Calculated properties

Q: What does DFT (r2SCAN) give for antisite Si on the vanadium sublattice in hexagonal VSi2 (space group P6_222)?
A: The relaxation volume in a 243-site supercell is 3.7 Å³, the minimum interatomic distance between the defect atom and Si is 2.43 angstrom, the off-center displacement of the Si defect atom is 0.45 angstrom and the Bader charge on the Si point-defect atom is -0.05 e.

Task: estimate the hybrid DFT (HSE06) result for a N-for-O substitution paired with H at an interstitial site in monoclinic ZrO2 (charge +1, spin 1/2, on the O site with 3 Zr at a mean 2.09 Å, about C1 symmetry, nucleus: O with 3 Zr at 2.06 to 2.16 Å, 2.64 Å from the atom with the most spin) (remark: this charge is never the stable one).
Answer: ¹⁷O A_iso -21.0 MHz, oxygen-17 anisotropic hyperfine constant b, defined by A∥ = a + 2b -13.9 MHz, nuclear quadrupole coupling constant of ¹⁷O -1.01 MHz, asymmetry parameter η 0.84, integrated spin magnetization in the atom's Voronoi volume 0.082 electrons and Ns↑ − Ns↓ in the atom's PAW sphere 0.003 electrons